{"compound": "barium strontium arsenide (BaSr2As2)", "space_group": "P-3m1", "system": "at 600 K", "method": "r²SCAN+rVV10", "median MFP of heat-carrying phonons [nm]": 10, "median v_g of heat-carrying phonons [km s⁻¹]": 2.2, "κ-weighted median phonon relaxation time [ps]": 4.3}
{"compound": "C40 HfSn2", "method": "r2SCAN", "ħω_p,a [eV]": 4.8, "ω_p (E ∥ c) [eV]": 4.4}
{"compound": "bismuth copper oxide (BiCuO3)", "space_group": "Pnma", "system": "at 600 K", "method": "r2SCAN", "percentage ratio of third-order to harmonic forces under classical thermal sampling": 21, "% of heat-carrying phonon scattering from 4ph processes": 15, "wave-like tunneling share of κ_L in percent": 14}
{"compound": "MgMnGa4Se8", "space_group": "P-4", "method": "r²SCAN+rVV10 and HSE06", "remark": "signs depend on the cell's orientation", "piezoelectric constant d14 [pC/N]": 2.9, "piezoelectric constant d15 [pC/N]": 0.3, "piezoelectric constant d31 [pC/N]": -0.8, "piezoelectric constant d36 [pC/N]": 6.2}